In-Sc-Ti-Ag compound In2Sc5TiAg4 (I4/mmm) by GGA-PBEsol (remark: doubtful: the cell and its end members may not have kept one structure) => ΔE_mix vs. P4/mmm InSc3Ag2 and P4/mmm InTi3Ag2 26.66 meV/atom